Crystal	Symmetry	Case	Theory	Mean nearest-neighbour (NN) spacing [Å]	P-site bond length averaged over the 4 nearest neighbours [Å]
InGa6P4Sb3	Cm	on the lattice of InGa6As4Sb3	r²SCAN	2.488	2.489